First-principles data

According to G0W0 from HSE06 (with r2SCAN's spin-orbit coupling added), fluorite HfO₂ (start: HSE06) has a least direct gap by G0W0 from HSE06 with spin-orbit coupling of 6.24 eV and an excess of the least direct gap over the band gap by G0W0 from HSE06 with spin-orbit coupling of 0.00 eV.

According to G0W0 from HSE06 (with r2SCAN's spin-orbit coupling added), ZnAl₂O₄ spinel (start: HSE06) has a least direct gap by G0W0 from HSE06 with spin-orbit coupling of 7.59 eV and an excess of the least direct gap over the band gap by G0W0 from HSE06 with spin-orbit coupling of 0.00 eV.

At the G0W0 from HSE06 (with r2SCAN's spin-orbit coupling added) level, Mg₃CdTe₄ [P4̄3m, cubic] (start: HSE06) shows a least direct gap by G0W0 from HSE06 with spin-orbit coupling of 3.23 eV and an excess of the least direct gap over the band gap by G0W0 from HSE06 with spin-orbit coupling of 0.00 eV.